Computed values

wurtzite ZnTe
functional: a photodiode's simulation (drift-diffusion, with HSE06's gap and AMSET on r2SCAN's bands)
photodiode cut-off frequency: 42.49 GHz
bandwidth × quantum efficiency: 35.33 GHz
J_sat: 12025.4 A/cm²

monazite-type CaSO4
functional: a photodiode's simulation (drift-diffusion, with HSE06's gap and AMSET on r2SCAN's bands)
remark: for evenly absorbed light, since the calculation absorbs none
photodiode cut-off frequency: 0.39 GHz
J_sat: 195.6 A/cm²

BaTe4O9 [C2/c]
functional: a photodiode's simulation (drift-diffusion, with HSE06's gap and AMSET on r2SCAN's bands)
photodiode cut-off frequency: 0.93 GHz
bandwidth × quantum efficiency: 0.93 GHz
J_sat: 127.5 A/cm²
QE at 193 nm: 100 %